First-principles data

Task: estimate the r2SCAN result for Ru5Ni [P-6m2].
Answer: c-axis resistivity–mean free path product 6.962 10⁻¹⁶ Ω m²